Simulation summary

compound  symmetry  method  result  expt.
HfTaC2  R-3m, rhombohedral  DFT-r2SCAN  density 13.58 g/cm³; energy above competing phases -14 meV/atom; cohesive energy 8.32 eV/atom; states at Fermi level 0.27 per eV per atom  Ta0.5Hf0.5C (alloy, rock salt, Fm-3m): density = 13.6 g/cm³ (X-ray diffraction)
Ho3Pt2Al7  R-3m, rhombohedral  DFT-r2SCAN  density 8.01 g/cm³; states at Fermi level 0.41 per eV per atom  -
Ta2VCr3  P6_3/mmc, hexagonal  DFT-r2SCAN  density 11.24 g/cm³; cohesive energy 5.18 eV/atom; states at Fermi level 0.577 per eV per atom  -
Y2Ti2Cu2O  I4/mmm  DFT-r2SCAN  density 5.78 g/cm³; energy above competing phases 34 meV/atom; cohesive energy 5.05 eV/atom; states at Fermi level 0.15 per eV per atom  -